First-principles data

one-shot HSE06 on r2SCAN+rVV10 orbitals and geometries predicts that an isolated slab with 5 metal-atom layers built from bulk P42/nmc HfO2 in the (101) orientation (orientation given for a 3.6 × 3.6 × 5.2 Å bulk cell, top and bottom each with 1 × (O exchanged for 2 Cl) per 45 Å²) (remark: not checked against measurements; the bare film is only metastable) has an energy change from the bare film (per O replaced by 2 Cl, taking up HCl and giving off H2O, negative if favorable) of -2.043 eV and a change in ionisation energy from the bare film (from the bulk band edge, mean of both faces) of 1.02 eV.

LDA on r2SCAN+rVV10 geometries predicts that a polar o-phase (Pca21) ZrO2 (101) film with 8 layers of metal ions and vacuum on both sides (polar axis: c, adsorbed NH3: 3 per face, cell area: 37 Å²) (remark: not checked against measurements; includes the effect of the field from its faces' net charge; the bare film is only metastable; it may have no barrier to the lower form; only metastable) has an energy change from the bare film (per NH3 taken up, negative if favorable) of -1.358 eV.